Simulation summary

formula	space group	case	method	result
Al3Cu4W	-	(110)-oriented film, thickness ≈ 8 Å, Ir substituted for the outermost Al	hybrid DFT (HSE06)	calculated VBM–CBM gap 0.00 eV
cubic WV6Ge	Pm-3	neutral antisite vanadium on the Ge sublattice, 32 atoms per supercell	hybrid DFT (HSE06)	density of states N(E) averaged over approximately E_F ± 0.4 eV 0.678 states/eV per atom